Computed values

When rhombohedral Hf4GaS8 [R-3m, no. 166] is calculated with r²SCAN, the shear modulus is 23 GPa and the Young's modulus is 54 GPa.

We ran r2SCAN+rVV10 on tetragonal SnHg2Se4 [I-4, no. 82] and found that its shear modulus is 16 GPa and its Young's modulus is 41 GPa.

We ran r²SCAN on Ba8In5Ta5O27 [P-3m1] and found that its shear modulus is 90 GPa and its Young's modulus is 228 GPa.

When Ir3PtSn4 [R3] is calculated with r²SCAN, the shear modulus is 32 GPa and the Young's modulus is 88 GPa.

When Cu2Ti5O11 [P-1] is calculated with r²SCAN, the shear modulus is 31 GPa and the Young's modulus is 79 GPa.

We ran r2SCAN+rVV10 on monoclinic tin thiohypodiphosphate (Sn2P2S6) [Pc, no. 7] and found that its shear modulus is 14 GPa and its Young's modulus is 35 GPa.

When Dy3SbO6 [I213] is calculated with r²SCAN, the shear modulus is 52 GPa and the Young's modulus is 137 GPa.

We ran r²SCAN on orthorhombic Be10Au5Rh7 [Amm2, no. 38] and found that its shear modulus is 80 GPa and its Young's modulus is 210 GPa.

When ZrGe7O16 [C2] is calculated with PBEsol, the shear modulus is 19 GPa and the Young's modulus is 39 GPa.

We ran r²SCAN on Al2Si2O7 [P-31m] and found that its shear modulus is 93 GPa and its Young's modulus is 238 GPa.

When hexagonal Au3Ag2Ba [P6/mmm, no. 191] is calculated with LDA, the shear modulus is 30 GPa and the Young's modulus is 82 GPa.

When Li2Ti4Cu3 [I4/mmm] is calculated with r2SCAN+rVV10, the shear modulus is 33 GPa and the Young's modulus is 83 GPa.